{"compound": "Li4CoO4 (lithium cobalt oxide)", "space_group": "Cmcm", "method": "DFT-r2SCAN", "theoretical density [g cm⁻³]": 2.89, "decomposition energy (negative if stable) [meV/atom]": 54, "E_coh per atom [eV atom⁻¹]": 4.26}
{"compound": "TcBr3", "space_group": "Pmmn", "method": "r2SCAN+rVV10", "largest atom-resolved magnetic moment [Bohr magnetons]": 1.01, "net magnetization [T]": 0.00, "ferromagnetic stabilization energy relative to the lowest competing magnetic order [meV per magnetic atom]": -33}